{"compound": "Sc12Fe6Sb", "space_group": "Im-3", "method": "r²SCAN", "states at the Fermi level per eV per atom of its element (Sc 3d)": 0.85, "states at the Fermi level per eV per atom of its element (Fe 3d)": 0.75, "states at the Fermi level per eV per atom of its element (Sb 5s)": 0.009, "states at the Fermi level per eV per atom of its element (Sb 5p)": 0.10}
{"compound": "RbKSiSeS2", "space_group": "C2/m, monoclinic", "method": "HSE", "computed least direct gap [eV]": 3.61, "computed band gap with spin-orbit coupling [eV]": 3.39}
{"compound": "Ag3UBr2Cl6", "space_group": "C2/m, monoclinic", "method": "r2SCAN+U", "magnetisation [T]": 0.034}
{"compound": "Pd8SnBi2", "space_group": "C2/m, monoclinic", "method": "r²SCAN", "electrons per atom (filled shells, Bi 6s)": 1.7, "band centre from the Fermi level (filled shells, Bi 6s) [eV]": -11.26, "electrons per atom (filled shells, Bi 6p)": 3.1, "band centre from the Fermi level (filled shells, Bi 6p) [eV]": -3.98}
{"compound": "HfTiPd14", "space_group": "P4/mmm, tetragonal", "method": "r²SCAN", "resistivity times mean free path along worst axis [×10⁻¹⁶ Ω m²]": 14.1}
{"compound": "MnTa2Te6", "space_group": "C2/m, monoclinic", "method": "r2SCAN+rVV10", "formation energy [eV/atom]": -0.40}
{"compound": "K2IrBr2F4", "space_group": "C2/m", "method": "HSE", "sizes of the largest moments within atomic spheres (Ir) [μB]": 0.56}
{"compound": "NbMoFe4", "space_group": "F-43m", "method": "r²SCAN", "mean Bader charge (Nb) [e]": 1.01, "mean Bader charge (Mo) [e]": 0.11, "mean Bader charge (Fe) [e]": -0.28}